When one Mo atom on free-standing monolayer 1T-PtSe2 with one Se vacancy in the upper face (where it lands from below) is calculated with r2SCAN+rVV10 (remark: this method missed its lab check), the vertical displacement from the sheet midplane, upward positive is -2.80 Å.

When Fe adatom on a free-standing 1H-WS2 monolayer with a nearest-neighbour S divacancy in the top layer (where it lands from below) is calculated with r2SCAN+rVV10 (remark: this method missed its lab check), the vertical displacement from the sheet midplane, upward positive is -2.64 Å.

When individual Ni atom on a free-standing 1H-MoSe2 membrane with a defect cut from its upper face by removing one Mo and three Se atoms bonded to it (where it lands from above) is calculated with r2SCAN+rVV10 (remark: this method missed its lab check), the vertical displacement from the sheet midplane, upward positive is -0.02 Å.

When one Na atom on free-standing monolayer 1T-PtS2 with one S vacancy in the upper face (at the transition state for passing through) is calculated with r2SCAN+rVV10, the vertical displacement from the sheet midplane, upward positive is 0.16 Å, the Bader charge of Na is 0.81 e, the Hirshfeld magnetic moment of Na is 0.03 Bohr magnetons, the total spin magnetic moment is 1 Bohr magnetons, the minimum Na–Pt separation is 2.55 Å and the minimum Na–S separation is 2.61 Å.

We ran r2SCAN+rVV10 on one Sb atom on free-standing monolayer h-BN with a Stone-Wales defect (where it lands from below) (remark: this method missed its lab check; the atom heals the defect) and found that its vertical displacement from the sheet midplane, upward positive is -2.50 Å.

When one Y atom on a substrate-free 1H-WS2 single layer with an isolated S vacancy in the upper atomic plane of S (where it lands from above) is calculated with r2SCAN+rVV10 (remark: this method missed its lab check), the vertical displacement from the sheet midplane, upward positive is 2.32 Å.

When one K atom on free-standing monolayer 1T-SnS2 with one S vacancy in the upper face (where it lands from above) is calculated with r2SCAN+rVV10 (remark: this method missed its lab check), the vertical displacement from the sheet midplane, upward positive is 3.21 Å.

We ran r2SCAN+rVV10 on free-standing monolayer h-BN with a Stone-Wales defect and one adsorbed Li atom (where it lands from below) (remark: this method missed its lab check; the atom heals the defect) and found that its vertical displacement from the sheet midplane, upward positive is -3.45 Å.

When free-standing monolayer h-BN with a Stone-Wales defect and one adsorbed Pt atom (at the transition state for passing through) is calculated with r2SCAN+rVV10 (remark: the atom heals the defect), the vertical displacement from the sheet midplane, upward positive is 0.31 Å, the Bader charge of Pt is -1.05 e, the Hirshfeld magnetic moment of Pt is 0.00 Bohr magnetons, the total spin magnetic moment is 0 Bohr magnetons, the minimum Pt–B separation is 1.89 Å and the E_def of the sheet is 5.81 eV.

When one W atom on free-standing monolayer 1H-MoSe2 with one Se vacancy in the upper face (at the transition state for passing through) is calculated with r2SCAN+rVV10, the vertical displacement from the sheet midplane, upward positive is -3.01 Å, the Bader charge of W is 0.74 e, the Hirshfeld magnetic moment of W is 3.46 Bohr magnetons, the total spin magnetic moment is 4 Bohr magnetons, the minimum W–Se separation is 2.42 Å and the E_def of the sheet is 0.37 eV.

We ran r2SCAN+rVV10 on individual Ga atom on a free-standing 1H-MoS2 membrane with a defect cut from its upper face by removing one Mo and three S atoms bonded to it (where it lands from below) (remark: this method missed its lab check) and found that its vertical displacement from the sheet midplane, upward positive is -2.72 Å.

When single Ta atom on freestanding h-BN monolayer with a 21.8° tilt grain boundary of pentagon-heptagon (5-7) pairs containing B-B bonds (at the transition state for passing through) is calculated with r2SCAN+rVV10, the vertical displacement from the sheet midplane, upward positive is 0.25 Å, the Bader charge of Ta is 1.49 e, the Hirshfeld magnetic moment of Ta is 0.84 Bohr magnetons, the total spin magnetic moment is 1 Bohr magnetons, the minimum Ta–N separation is 1.95 Å and the minimum Ta–B separation is 2.06 Å.